DFT results

B2GP-PLYP-D3(BJ)//ωB97X-D3(BJ) run on gas-phase DEA reaction MoF4(NH2) + e⁻ → MoF3(NH2) + F⁻ (remark: not checked against measurements) finished: thermochemical reaction threshold ΔE(0 K) = 1.29 eV
RPBE run on single platinum adatom on the clean (001) face of tetragonal W2N isostructural with β-Mo2N (remark: the same calculation in r2SCAN+rVV10 missed its lab check on barriers; the surface is metastable, as it has a lower form) finished: lowest hopping diffusion barrier = 1.480 eV, hopping diffusion barrier E_hop along the next-easiest direction after the easiest = 1.616 eV
ωB97X-V run on bimolecular gas-phase addition step H2 + RuOF4 → RuH(OH)F4 (remark: spin-contaminated; a species has a lower, rearranged form) finished: Hirshfeld atomic charge q(Ru) in the product = 0.81 e
optB88-vdW//rev-vdW-DF2 run on the reaction Co(tmeda)Cl2* + Al(C2H5)2* → Co(tmeda)Cl* + Al(C2H5)2Cl* on Al/Co-terminated CoAl(110), tmeda: tetramethylethylenediamine (remark: this method puts whole depositions too far uphill) finished: reaction energy at infinite separation of the adsorbed species = -0.73 eV
HSE06 on r2SCAN geometries run on amorphous In-Ga-Zn-O (In:Ga:Zn = 2:1:3), O atom (of those within 4 Å) whose 1s level changes most at an O vacancy (charge 0) (remark: such values missed their lab check; a learned potential made the glass; some sites may ionize in a larger cell; some sites include a lasting rearrangement of the glass) finished: mean absolute ¹⁷O NQCC (C_Q) of 8 oxygen sites = 3.94 MHz, unsigned ¹⁷O QCC (C_Q), min. over 8 sites = 2.03 MHz, ¹⁷O NMR quadrupolar coupling magnitude abs(C_Q), highest of 8 sites = 5.54 MHz, spread (1 s.d.) in the absolute value of the nuclear quadrupole coupling constant C_Q of ¹⁷O among 8 sites = 1.40 MHz
LAK on r2SCAN geometries run on amorphous In-Ga-Zn-O (In:Ga:Zn = 2:3:1), O atom (bonded to 3 Ga and 1 Zn; to 2 Ga and 1 Zn without the defect; 3.01 Å from the defect) at interstitial H (charge -1; as H on metal; nearest metals Zn at 1.6 Å, Ga at 1.9 Å, Zn at 2.3 Å, Ga at 2.8 Å and Ga at 3.0 Å) (remark: such values missed their lab check; a learned potential made the glass; usually not the lowest form at this charge) finished: ¹⁷O quadrupole coupling C_Q (eQV_zz/h) = -2.09 MHz
HSE06 on r2SCAN+rVV10 geometries run on HfO2 in the tetragonal P42/nmc structure with Ni replacing 3.12% of the cations, charge-balanced by vacancies on 1.56% of the O sites, fully relaxed, single Hf31NiO63 SQS (remark: the same calculation in r2SCAN+rVV10 missed its lab check; the tetragonal cell is distorted, and is tetragonal only on average) finished: energy relative to the polar orthorhombic Pca2_1 phase = 56.5 meV per formula unit
rev-vdW-DF2//r2SCAN+rVV10 run on (2×1)-reconstructed Si(100) carrying one H on every dimer atom, etch step (*Si)2(*SiH)SiF + HF(g) → (*Si)(*SiH)SiF2 + *SiH (HF breaking the Si-Si back bond), 1.18 nm² supercell (remark: r2SCAN+rVV10 missed its lab check on barriers) finished: E(TS) − E(adsorbed state) = 1.51 eV, energy of the TS referenced to the separated reactants = 1.17 eV, barrier height for the reverse reaction = 1.90 eV
DLPNO-CCSD(T)/CBS//B3LYP-D4 plus ωB97M-V/SMD solvation run on aqueous cleavage of the Si-N bond of SiF3-NHSiH3 (a cluster model of silicon nitride) by NH2OH (by its O), plus 3 explicit H2O, etchant conc. 1 M, proceeding associatively (remark: this method missed its lab check; in ωB97M-V/SMD it lies below a neighboring minimum, so is no barrier from that side) finished: Gibbs free energy of TS5 (H transfer) relative to the separated reactants at 25 °C = -5.6 kJ mol⁻¹
r2SCAN+rVV10 run on a 2-atom Ir cluster on bare InP(110), lowest form found, including any reaction with the surface (remark: this method missed its lab check; an atom lies within the surface; it reacts with the surface, and a lower structure may well be missing) finished: Eb = [n E_adatom/slab − E_cluster/slab − (n − 1) E_slab]/n = 1.56 eV, per-atom energy with the bulk metal as zero = 0.83 eV, Eb = (E_slab + n E_atom − E_cluster/slab)/n = 6.75 eV
optB88-vdW//rev-vdW-DF2 run on CoSi(110) slab (space group P213), outer planes as cut: Co/CoSi/Si/Si at depths of 0.0/0.7/1.2/1.6 Å (remark: not checked against measurements) finished: work function φ = 4.75 eV [expt.: CoSi (P213): work function = 4.87 eV (polycrystal)]
r2SCAN+rVV10//rev-vdW-DF2 run on MoO2(CH3)Cl(ads) → MoO2Cl(ads) + CH3(ads) on Mo(111) (remark: the same calculation in rev-vdW-DF2 missed its lab check) finished: transition-state energy relative to the adsorbed reactant = 0.04 eV